With r2SCAN meta-GGA, we obtain for VTi3 in Cmcm a spin polarization of the current (negative for minority spin) of 0.00 %, a minimum directional plasma frequency of 2.72 eV, a highest Drude plasma frequency along any direction of 3.65 eV, a bulk resistivity times mean free path, ρ0λ of 14.6 10⁻¹⁶ Ω m², a ρλ figure of merit along the optimum axis of 10.4 10⁻¹⁶ Ω m² and a worst-axis ρλ product of 19.5 10⁻¹⁶ Ω m².
Calculations on Sc3As2S in P-3m1 with r2SCAN meta-GGA yield a spin polarization of the current (negative for minority spin) of 0.00 %, a minimum directional plasma frequency of 4.11 eV, a highest Drude plasma frequency along any direction of 4.34 eV, a bulk resistivity times mean free path, ρ0λ of 18.9 10⁻¹⁶ Ω m², a ρλ figure of merit along the optimum axis of 18.2 10⁻¹⁶ Ω m² and a worst-axis ρλ product of 20.5 10⁻¹⁶ Ω m².